First-principles data

[rev-vdW-DF2] dissociation of adsorbed SiH₃F into adsorbed SiH₂F and H on Mo/Si-terminated tetragonal MoSi₂(110) (remark: it probably has a faster way to split): breaking Si-H bond distance at the TS = 2.39 Å, imaginary frequency of the transition state (magnitude, rigid slab) = 109 1/cm, q_Bader(ads) at the TS = -0.51 e, ΔZPE‡ (forward) = -0.03 eV